Calculated properties

vacuum-separated HfO2 (-111) slab containing 6 cation layers and constructed from the monoclinic structure (space group P21/c), bare, doped with 1 Zr for Hf per 44 Å² cell, dopants in the second cation layer; LDA on r2SCAN+rVV10 geometries (remark: the same calculation in r2SCAN+rVV10 missed its lab check); segregation energy from the film's middle (negative if favorable) 0.001 eV per Zr